First-principles data

At the HSE06 on r2SCAN geometries level, an O atom (bonded to 1 In, 1 Ga and 1 Zn; 2.94 Å from the defect) at an O vacancy (charge 0; the missing O was bonded to 2 In, 1 Ga and 1 Zn; nearest metals In at 1.4 Å, Ga at 1.6 Å, In at 2.5 Å, Zn at 2.6 Å and Ga at 3.7 Å) in amorphous oxide with a metal composition of In:Ga:Zn = 1:3:2 (remark: such values missed their lab check; a learned potential made the glass) shows a ¹⁷O quadrupolar coupling constant C_Q of 5.15 MHz. At the scalar-relativistic MP2 level, an isolated pair of neutral Mg and Zn atoms (lowest electronic state found, relative to the separate atoms) (remark: not checked against measurements) shows a potential energy of interaction with the atoms 0.5 Å apart of 718.4 eV, a potential energy of interaction with the atoms 0.6 Å apart of 417.7 eV, a potential energy of interaction with the atoms 0.7 Å apart of 255.6 eV, a potential energy of interaction with the atoms 0.8 Å apart of 154.3 eV, a potential energy of interaction with the atoms 0.9 Å apart of 93.84 eV and a potential energy of interaction with the atoms 1 Å apart of 59.01 eV. According to HSE06 on r2SCAN geometries, an In atom (bonded to 6 O at 2.17 to 2.38 Å) in amorphous oxide with a metal composition of In:Ga:Zn = 2:1:3 (defect-free, melt-quenched sample 2) (remark: such values missed their lab check, which had only other elements; a learned potential made the glass) has a ¹¹⁵In quadrupolar coupling constant C_Q of 138 MHz. According to B2GP-PLYP-D3(BJ)//ωB97X-D3(BJ), the gas-phase ion-pair formation e⁻ + VO(OiPr)2 → VO(OiPr)⁻ + OiPr⁺ (rearranged) + e⁻ (remark: not checked against measurements) has a 0 K thermochemical threshold energy of 9.06 eV. According to transition-state theory on optB88-vdW//r2SCAN+rVV10, the reaction H2 → H* + H* (opening one of the surface's Si-Si bonds) on H-capped silicon (100)-(2×1) surface, one H on each atom of the dimers (surface cell area 1.18 nm², p = 10 Pa) (remark: r2SCAN+rVV10 missed its lab check on barriers) has a k_B T² d ln k/dT for the reaction from the adsorbed state at 250 °C of 2.47 eV, a log10 of the first-order rate constant for reaction of the adsorbed species, in s⁻¹, at 250 °C of -13.2, a log10 k_r (reverse reaction, k_r in s⁻¹) at 250 °C of -12.3 and a log10 of the reaction probability per surface collision at 250 °C of -25.8. At the rev-vdW-DF2 level, HI* dissociation to H* and I* on the Si-terminated (112) surface of tetragonal WSi2 (remark: not checked against measurements) shows an energy change of the surface reaction, each species adsorbed on its own of -1.86 eV. According to PBEsol, Au_i in Al2Au [Fm-3m] (remark: not checked against measurements) has an effective formation energy at 300 °C and exact stoichiometry of 1.25 eV. At the rev-vdW-DF2 level, BOC(CH3)(CHC(CH3)(O)) on Rh(111) shows a nearest surface Rh distance from adsorbate B of 2.04 Å, a nearest surface Rh distance from adsorbate C of 2.13 Å, a nearest surface Rh distance from adsorbate O of 2.19 Å, an internal B-O bond length of the adsorbate of 1.37 Å, a length of the longest O-C bond within the adsorbed species of 1.46 Å and a maximum C–C bond distance in the adsorbate of 1.51 Å. According to rev-vdW-DF2, the reaction SiCl* + H* → HCl* + Si* on Ru/Si-terminated CsCl-type RuSi(110) (remark: this method missed its lab check) has an activation barrier from reactants adsorbed at infinite separation of 1.55 eV. At the LAK on r2SCAN geometries level, an O atom (bonded to 1 In, 1 Ga and 2 Zn at 1.91 to 2.36 Å) in amorphous oxide with a metal composition of In:Ga:Zn = 1:1:2 (defect-free, melt-quenched sample 3) (remark: such values missed their lab check; a learned potential made the glass; the sign means little, as η is near 1) shows a ¹⁷O quadrupolar coupling constant C_Q of 3.30 MHz. According to PBE0-D3(BJ)//ωB97X-D3(BJ), the gas-phase dissociation TaF5 → TaF4 + F (remark: not checked against measurements) has a D_0 of 5.88 eV. According to LAK on r2SCAN geometries, an In atom (bonded to 6 O; to 5 O without the defect; 3.02 Å from the defect) at interstitial H (charge -1; as a hydroxyl; nearest metals In at 2.6 Å, Zn at 2.6 Å, Ga at 2.7 Å, Ga at 2.8 Å and In at 3.0 Å) in a-InGaZnO4 (remark: such values missed their lab check, which had only other elements; a learned potential made the glass; metals trap two of the electrons, and in HSE06 such forms are almost never as stable as charge +1; includes a lasting rearrangement of the glass) has a ¹¹⁵In quadrupolar coupling constant C_Q of -318 MHz. At the r2SCAN+rVV10 level, rocksalt-structured AlN with 4.17% of its cation sites taken by Sr and 4.17% by Sn (stress-free, Al44Sr2Sn2N48 SQS supercell, one configuration) shows a N effective coordination number of 5.7 and a mean bond length around N of 2.043 Å. According to RPBE//rev-vdW-DF2, the surface reaction Al(CH3)3Cl(ads) + MoOCl2(ads) → Al(CH3)2Cl(ads) + MoO(CH3)Cl2(ads) on Mo(110) (remark: this method puts whole depositions too far uphill; a pose with a barely broken bond is lower; a bond is so stretched that an adsorbate may be little more than its pieces) has an energy change of the surface reaction, each species adsorbed on its own of -0.51 eV. At the PW6B95-D3(BJ)//ωB97X-D3(BJ) level, the reactant complex of the gas-phase protolysis PtCl2(CO)2 + N2H4 → Pt(NH2NH)Cl(CO)2 + HCl (singlet) (remark: not checked against measurements) shows a relative enthalpy ΔH at 298 K (isolated reactants taken as zero) of -23.6 kJ mol⁻¹. According to r2SCAN+rVV10, La-substituted polar orthorhombic HfO2 with La on 6.25% of cation sites and 1.56% of the O sites vacant to compensate it ((111) growth plane, -1% biaxial strain, disorder represented by a single quasi-random Hf30La2O63 supercell) has a mass density of 10.305 g/cm³ and an ω_eff of the polar phonons of 304 cm⁻¹. According to optB88-vdW//r2SCAN+rVV10, bis(tert-butylimido)bis(dimethylamido)molybdenum adsorbed on a full inhibitor layer of 3-hexyne (bound by hexyne → C6H9* + ½ H2; 2.8 per nm²), less one molecule per cell, on clean TiN(100) surface (1.78 nm² surface unit cell) (remark: not checked against measurements) has an adsorption energy for molecular (undissociated) adsorption, negative if favorable of -1.32 eV. At the r2SCAN level, Mg at the Cu(111)/3C-SiC(111) coincidence interface with Si-terminated SiC (0.72 nm² of interface per solute atom, surface cell ratio 13:9, relative rotation 13.9°, residual SiC strain -1.4% / -1.4%) (remark: this method missed its lab check; an idealized interface, with no sites tried inside the SiC; the conductor would break within itself first) shows a Rice-Wang change in cleavage work per impurity atom (negative when embrittling), impurity left on the Cu side of the cleaved interface of -0.33 eV and a change in the Griffith work of interfacial separation due to the solute (solute on the Cu fracture surface) of -0.07 J m-2. At the HSE06 level, Sb_N in β-Si3N4 [P63/m] (global-minimum configuration found for each charge state) (remark: not checked against measurements) shows a lowest principal value of the force dipole tensor at defect charge q = -2, Fermi level at the top of the valence band (positive when it dilates the crystal) of 7.4 eV, an intermediate principal double-force moment of the defect (elastic dipole, positive = expansive), charge -2, Fermi level at the top of the valence band of 26.1 eV and an elastic dipole tensor, max. principal value (q = -2, E_F at VBM, > 0 for expansion) of 36.6 eV. At the r2SCAN+rVV10 level, Bi_2 adsorbed on a 2D h-BN monolayer (most stable of the structures adsorbed flat) shows a shortest Bi-Bi bond length in the cluster of 2.67 Å, a min. distance to a surface nitrogen atom of 3.68 Å, an overall charge state of the cluster from Bader charge analysis of 0.05 e, a cluster net spin magnetic moment from Hirshfeld analysis of 0.0 μ_B and an adhesion energy relative to the free cluster frozen in its supported geometry (positive = bound) of 0.34 eV. According to r2SCAN+rVV10, H_i⁺ bonded to O at the 180° domain boundary on the (010) plane in polar Pca2₁ HfO2 (defect of charge +1 at the 3-coordinated O site (0.25, 0.75, 0.25) in paraelectric parent coordinates, one per 53 Å² of Pbca-like wall, tetragonal pattern inverted, polar layers unshifted, oxygen traversing the cation plane as the wall advances) (remark: not checked against measurements) has an E_b of the pristine domain wall (same wall area) of 0.826 eV. According to r2SCAN-D4//ωB97X-D3(BJ), the splitting of a free IrOCl2 molecule into neutral IrOCl and Cl fragments (remark: not checked against measurements) has a D_0 of 3.29 eV. At the HSE06 level, a Si dangling bond (backed by two N and one O) with added NH2 near the interface of Si4O5N2 on Si(001) (a-Si4O5N2 side of interface 1, d = 1.9 Å) (remark: one site in one model; the site was built around H, so may be tight; a lower structure may be missing; not checked against measurements) shows a passivation reaction energy (negative if exothermic) exchanging atoms with N2 molecules and H2 molecules (Fermi level at mid-gap of Si) of -2.55 eV and a reaction energy ΔE of defect + NH3 → passivated defect + 1/2 H2 (Fermi level at Si midgap, negative when exothermic) of -1.43 eV. At the r2SCAN+rVV10 level, a rutile cell of 16 TiO2 formula units with substitution of 1 Al for Ti and 1 Cl for O (minimum-energy configuration among those examined, no residual stress, sp. gr. Cm) (remark: not checked against measurements; the rutile cell can't hold a distortion that may lower it) shows a fraction of O character at the top of the valence band of 0.94, a titanium character of the conduction-band-edge states of 0.94 and an oxygen character of the conduction-band-edge states of 0.06. According to r2SCAN+rVV10, a freestanding Hf0.5Zr0.5O2 membrane with (011) faces and 8 cation layers, derived from the polar oIII polymorph (Pca2_1) (polar axis c, Hf and Zr in alternate planes, at -1.5% biaxial strain, with 1 × (OH⁻ added on the positive face and H⁺ added on the negative face) per 36 Å² cell) (remark: not checked against measurements; sensitive to the arrangement of H; the k-mesh can miss a band edge) has a bulk-referenced electron affinity (positive polarization face) of 2.65 eV and an electron affinity from the bulk CBM at the negative polar surface of 1.72 eV. At the r2SCAN level, an ordered alloy with Be substituting for 1 of 8 Ga atoms in GaAs [F-43m] (Ga7BeAs8 (F-43m), uncharged cell, pure shear stress on (111) along [11-2], other stresses zero) shows a volumetric strain at a shear strain of 1.4% of 0.0 %, a volumetric strain at a shear strain of 3.5% of 0.0 %, a volumetric strain at a shear strain of 7% of -0.1 %, a volumetric strain at a shear strain of 10.5% of -0.2 %, a volumetric strain at a shear strain of 14% of -0.3 % and a volumetric strain at a shear strain of 17.5% of -0.6 %. According to PBE0-D3(BJ)//ωB97X-D3(BJ), PCl4⁻ formation by electron attachment to gas-phase PCl5 with loss of a neutral chlorine atom (remark: not checked against measurements) has a 0 K thermochemical threshold energy of -1.24 eV. According to r2SCAN ΔSCF, an O atom (neighbours Zn at 1.96 Å (which has 4 O), Zn at 1.98 Å (4 O), Zn at 2.02 Å (4 O), Zn at 2.09 Å (5 O)) in amorphous Ga-Zn oxide (Ga:Zn = 1:1) (defect-free, quenched sample 2) (remark: not checked against measurements; a learned potential made the glass) has an O 1s core-level binding energy shift relative to the O average in the defect-free film of -0.54 eV. At the RPBE + dilute-defect thermodynamics level, TiSi2 [Fddd] (0.2 at.% excess Si, axis setting a < b < c) (remark: the same calculation in r2SCAN missed its lab check on diffusion in compounds; a lower path may exist) shows a Q_2V,eff (∥ c, 300 °C), E_f,2V + E_m,2V of 4.68 eV. According to RPBE on r2SCAN geometries, Se_Cu at the unstable stacking fault along the 1/6[11-2] slip path on (111) in Cu [Fm-3m] (remark: not checked against measurements) has an E_seg at the site nearest the fault plane, negative for binding of -0.154 eV. At the ωB97M-V/SMD//B3LYP-D4 level, the fourth intermediate in the aqueous cleavage of the Si-N bond of Si(NH2)(OH)2-NH2 (a cluster model of silicon nitride) by OH⁻ (3 further explicit waters, etchant at 1 mol/L, associative path; at this point: adduct) shows a Wiberg bond index (WBI) for the Si-N bond to the departing group of 0.39, an intrinsic atomic orbital partial charge on the central silicon atom of 1.80 e and a partial charge on the leaving nitrogen from intrinsic atomic orbital analysis of -0.77 e. At the r2SCAN+rVV10 level, the etch step (*O)2SiF2 + CF4(g) → (*O)SiF3 + *OCF3 (CF4 breaking the Si-O back bond; once the site has reacted with 1 HF) on α-cristobalite SiO2(101) with 4.9 F per nm² (1.63 nm² cell) shows a highest occupied level of the slab relative to the vacuum level before reaction of -9.26 eV, a pre-reaction lowest unoccupied energy level of the slab with respect to vacuum of -2.27 eV and a change in outward dipole moment per cell from the initial surface to the transition state of 0.53 e Å.